{"compound": "In5Bi3", "space_group": "I4/mcm", "method": "r2SCAN+rVV10", "imaginary dielectric function ε2 (interband only) at 3 eV": 9.3, "imaginary dielectric function ε2 (interband only) at 5 eV": 2.8}
{"compound": "monoclinic CsCeS₂F", "space_group": "No. 11", "method": "r2SCAN+rVV10", "theoretical energy band gap [eV]": 1.47}
{"compound": "triclinic C₁₇H₁₃FO₂", "space_group": "No. 2", "method": "HSE06", "theoretical smallest direct gap [eV]": 3.38, "theoretical band gap including spin-orbit coupling [eV]": 3.35}
{"compound": "triclinic C₁₄H₁₁NO₄S", "space_group": "No. 2", "method": "r2SCAN+rVV10", "E(VB) − E(VB−1) [eV]": 0.07}
{"compound": "HfNiZn2", "space_group": "Cmcm", "method": "r2SCAN", "imaginary dielectric function ε2 (interband only) at 0.5 eV": 77, "imaginary dielectric function ε2 (interband only) at 0.75 eV": 53, "imaginary dielectric function ε2 (interband only) at 1 eV": 34, "imaginary dielectric function ε2 (interband only) at 1.25 eV": 28, "imaginary dielectric function ε2 (interband only) at 1.5 eV": 21, "imaginary dielectric function ε2 (interband only) at 2 eV": 13}
{"compound": "orthorhombic LaOS", "space_group": "No. 64", "method": "r2SCAN", "elastic stiffness constant C11 [GPa]": 141, "elastic stiffness constant C12 [GPa]": 57.5, "elastic stiffness constant C13 [GPa]": 57.4, "elastic stiffness constant C22 [GPa]": 169, "elastic stiffness constant C23 [GPa]": 66.6, "elastic stiffness constant C33 [GPa]": 170}
{"compound": "orthorhombic CaLuNi₂Al₄", "space_group": "No. 38", "method": "r2SCAN", "principal EFG component Vzz at the Ca site [×10²¹ V/m²]": -2.67, "electric field gradient asymmetry η at the calcium nucleus": 0.73, "modulus of the calcium nuclear quadrupole coupling e²Qq/h [MHz]": 2.64, "highest-frequency Ca NQR line [MHz]": 0.533, "principal EFG component Vzz at the Lu site [×10²¹ V/m²]": -19.7, "electric field gradient asymmetry η at the lutetium nucleus": 0.88}
{"compound": "triclinic VO(SeO₃)·H₂O", "space_group": "No. 2", "method": "r2SCAN+U+rVV10", "maximum spin moment within an atomic sphere [Bohr magnetons]": 0.71}
{"compound": "triclinic dinickel boride (Ni₂B)", "space_group": "No. 2", "method": "r2SCAN", "absorption cross section per unit volume of a small sphere in water from 400 to 700 nm [μm²/μm³]": 17, "absorption cross section per unit volume of a small sphere in water from 700 to 1350 nm [μm²/μm³]": 5.3}
{"compound": "trigonal Zn₄GaAl₇", "space_group": "No. 164", "method": "r2SCAN", "density of states at the Fermi level [per eV per atom]": 0.34}
{"compound": "monoclinic C₁₆H₆CoN₁₀", "space_group": "No. 14", "method": "r2SCAN+rVV10", "ΔHf [eV per atom]": 0.33}
{"compound": "cubic Ra₂PbHfO₆", "space_group": "No. 225", "method": "HSE06", "theoretical smallest direct gap [eV]": 3.51, "theoretical band gap including spin-orbit coupling [eV]": 3.40, "theoretical minimum direct band gap with spin-orbit coupling [eV]": 3.54}
{"compound": "EuTi(BO3)2", "space_group": "R-3", "method": "r2SCAN", "electron DOS effective mass [m₀]": 4.2, "300 K effective density of conduction-band states NC [cm^-3]": 2.1e+20, "energy of the next same-spin conduction band above the lowest conduction band [eV]": 0.00, "separation between Ec↑ and Ec↓ [eV]": 0.31, "hole eff. mass [m₀]": 27, "valence-band density-of-states effective mass [m₀]": 22}
{"compound": "tetragonal La₂Ir₄InSn₃", "space_group": "No. 115", "method": "r2SCAN", "number of electrons in occupied 5p states per Sn atom": 2.6, "occupied Sn 5p band center relative to the Fermi level [eV]": -3.50}
{"compound": "monoclinic Cs₃SiTe₃", "space_group": "No. 12", "method": "r2SCAN+rVV10 shifted to the HSE06 gap", "theoretical optical absorption onset relative to Eg [eV]": 0.30, "photon energy at which the direct absorption coefficient reaches 10 μm⁻¹ [eV]": 3.14, "direct-transition absorption coefficient α(589 nm) [per μm]": 0.00, "ideal PCE at 0.5 μm absorber thickness (direct transitions only) [%]": 6.5}
{"compound": "tetragonal Sr₂NiPt₃Si₄", "space_group": "No. 115", "method": "r2SCAN", "real permittivity ε′ at 633 nm": -8.2, "imaginary part of the relative permittivity at 633 nm": 13}
{"compound": "triclinic C₁₀H₂₆Co₃N₄O₂₀P₄", "space_group": "No. 2", "method": "r2SCAN+U+rVV10", "average QTAIM atomic volume of N [Å³]": 11.5, "average QTAIM atomic volume of H [Å³]": 3.4, "average QTAIM atomic volume of Co [Å³]": 9.3, "average QTAIM atomic volume of C [Å³]": 9.1, "average QTAIM atomic volume of P [Å³]": 3.5, "average QTAIM atomic volume of O [Å³]": 15.6}
{"compound": "cubic AcAs", "space_group": "No. 225", "method": "r2SCAN+rVV10", "V/N [Å^3/atom]": 33.0}
{"compound": "rhombohedral Y₂Rh₃Pt", "space_group": "No. 166", "method": "r2SCAN", "theoretical energy band gap [eV]": 0.00}
{"compound": "Y3MgAu2", "space_group": "P4/mmm", "method": "r2SCAN", "V/N [Å^3/atom]": 24.6}
{"compound": "monoclinic CuInHfTe₃", "space_group": "No. 11", "method": "r2SCAN+rVV10", "electron DOS effective mass [m₀]": 0.83, "300 K effective density of conduction-band states NC [cm^-3]": 1.9e+19, "energy separation between the two lowest conduction bands [eV]": 0.07, "hole eff. mass [m₀]": 0.53, "valence-band density-of-states effective mass [m₀]": 1.2, "effective density of states in the valence band at 300 K [cm^-3]": 3.2e+19}
{"compound": "triclinic C₁₃H₁₇NOS", "space_group": "No. 2", "method": "r2SCAN+rVV10 shifted to the HSE06 gap", "refractive index n (λ → ∞)": 1.75, "clamped-ion dielectric permittivity ε(∞)": 3.06, "589 nm refractive index": 1.79, "static electronic birefringence": 0.143, "birefringence value (Δn) at λ = 589 nm": 0.164, "Abbe's number": 24}
{"compound": "monoclinic Cs₃TlV₂Br₉", "space_group": "No. 12", "method": "r2SCAN+U+rVV10", "V/N [Å^3/atom]": 33.6}
{"compound": "tetragonal Ti₄CoGa", "space_group": "No. 124", "method": "r2SCAN", "average QTAIM atomic volume of Ti [Å³]": 13.5, "average QTAIM atomic volume of Co [Å³]": 19.2, "average QTAIM atomic volume of Ga [Å³]": 21.3}
{"compound": "CsK2GaBr4", "space_group": "Cmcm", "method": "r2SCAN+rVV10", "ΔHf [eV per atom]": -1.56}
{"compound": "monoclinic CeAg₃F₇", "space_group": "No. 8", "method": "r2SCAN shifted to the HSE06 gap", "refractive index (589 nm, 57° from c)": 1.92, "refractive index for 589 nm light polarised parallel to the b-axis": 1.92, "refractive index at 589 nm for light polarized at 20° to a": 2.03}
{"compound": "hexagonal Lu₂In", "space_group": "No. 194", "method": "r2SCAN", "incompressibility [GPa]": 64}
{"compound": "triclinic C₁₆H₁₀Fe₂N₂O₅S", "space_group": "No. 2", "method": "r2SCAN+rVV10", "ΔHf [eV per atom]": -0.23}
{"compound": "trigonal Nb₆Mo₂Ga", "space_group": "No. 164", "method": "r2SCAN", "number of electrons in occupied 4p states per Ga atom": 2.3, "occupied Ga 4p band center relative to the Fermi level [eV]": -2.93}
{"compound": "NiPt3", "space_group": "Cmmm", "method": "r2SCAN", "real permittivity ε′ at 633 nm": -21, "imaginary part of the relative permittivity at 633 nm": 23}
{"compound": "rhombohedral CaSc₂HfO₆", "space_group": "No. 146", "method": "r2SCAN", "binding energy per atom relative to free atoms (SOC included) [eV per atom]": 7.02}
{"compound": "monoclinic PdAsO₄·H₂O", "space_group": "No. 15", "method": "r2SCAN", "number of electrons in occupied 4p states per As atom": 1.2, "centroid of the occupied As 4p PDOS (E_VBM = 0) [eV]": -5.42, "number of electrons in occupied 2p states per O atom": 4.9, "centroid of the occupied O 2p PDOS (E_VBM = 0) [eV]": -3.69}